[rev-vdW-DF2] α-cristobalite SiO₂(101) with a single-silanol density of 4.9 nm⁻², band of the Si-O stretch of OH bonded to Si (mixed with the bend of OH bonded to Si; motion of the slab's own bonds; the higher in wavenumber of 2 such; one mode per cell) at the reacting site before the step O-SiMe3* + SiH2Cl2 → O-SiH2Cl* + SiMe3Cl (earlier: SiMe3(NMe2) binds at O-H and loses NMe2 as HNMe2), lateral cell size 1.6 nm² (remark: not checked against measurements): infrared intensity (per cell, field normal to the surface) = 0.5 km/mol
[r2SCAN+rVV10] clean (2 × 1) Si(001) surface, band of the symmetric stretch of H bonded to Ge and Si (one mode per cell) at the reacting site after the step Ge2H6(g) → Ge2H5* + H* (at neighbouring atoms of two dimers in one row (bare Si and bare Ge)), lateral cell size 2.4 nm² (remark: not checked against measurements; the product may have lower forms): infrared intensity (per cell, field normal to the surface) = 0.1 km/mol
[GGA-PBEsol] (0001)-oriented β-Si₃N₄ with 6.0 NH₂ and 6.0 NH surface species per nm², band of the antisymmetric Si-N stretch of N bonded to Hf and two Si (one mode per cell) at the reacting site after the step N-HfCl(NH2)2* + NH3 → N-Hf(NH2)3* + HCl (earlier: HfCl4 binds at N-H and loses Cl as HCl, then NH3 replaces the grafted group's Cl with NH2, releasing HCl (twice)), lateral cell size 1.5 nm² (remark: not checked against measurements; the product may have lower forms; rough, from few k-points): infrared intensity (per cell, summed over both in-plane directions) = 870 km/mol
[rev-vdW-DF2] hydroxylated monoclinic HfO2(001), with 7.6 bridging OH per nm², band of the bend of OH bonded to two Hf (the highest in wavenumber of 3 such; one mode per cell) at the reacting site after the step O-H* + O-MoO2Cl* → (O)2MoO2* + HCl (earlier: MoO2Cl2 binds at O-H and loses Cl as HCl), 1.1 nm² cell (remark: not checked against measurements; the product may have lower forms): infrared intensity (per cell, field normal to the surface) = 0.1 km/mol